crystal  symmetry  case  theory  remark  result
Bi2Fe  I4/mcm  -  HISS  -  calculated electronic band gap 0.00 eV
CuMn2Si  P4/mmm  -  optB86b-vdW  doubtful: it includes the strain energy of another functional's geometry  E_form -0.10 eV/atom
RuPbTeO6  P312  (0001) plane strained biaxially by +2%  LDA  -  maximum atom-resolved spin moment 1.362 μ_B
ordered Ga0.25Al0.75As0.25P0.5Sb0.25  Cm  -  HSE06  -  max. Γ phonon freq. (computed cell) 408.5 cm⁻¹; formation energy referenced to the R3m phases of GaAl3P3Sb and GaAl3As3Sb 2.927 meV per atom